Computed values

At the HSEsol level, neutral V_Al (5-fold site) in Al3InPd4La2 (#21) (30 atoms/cell) shows an average DOS within approximately ±0.4 eV of the Fermi level of 0.506 states/eV per atom.

At the rev-vdW-DF2 level, AlZn3Sc2 (#194) shows an average DOS within approximately ±0.4 eV of the Fermi level of 0.795 states/eV per atom.

At the HSE06 level, Nb5Ta3 (#123) shows an average DOS within approximately ±0.4 eV of the Fermi level of 1.177 states/eV per atom.

At the HSE06 level, neutral V_Au in AuMoTi2 (#123) (32 atoms/cell) shows an average DOS within approximately ±0.4 eV of the Fermi level of 0.624 states/eV per atom.

According to HSE06, Zr_Ti (site 2 of 2) in GaTi4C2Se (#187) (1 out of 16) has an average DOS within approximately ±0.4 eV of the Fermi level of 0.231 states/eV per atom.

At the HSEsol level, neutral V_Al in AlCo2Ge (#123) (32 atoms/cell) shows an average DOS within approximately ±0.4 eV of the Fermi level of 0.274 states/eV per atom.

According to r2SCAN-L, Au_Mn in AlMn (#221) (1 out of 16) has an average DOS within approximately ±0.4 eV of the Fermi level of 0.708 states/eV per atom, a spin polarization near the Fermi level of -30.66 %, a total spin magnetic moment of the cell of 43.69 μ_B and a highest spin magnetic moment among all atomic sites of 3.124 μ_B.

At the HSEsol level, PbScBa2O6 (#225) shows an average DOS within approximately ±0.4 eV of the Fermi level of 0.637 states/eV per atom.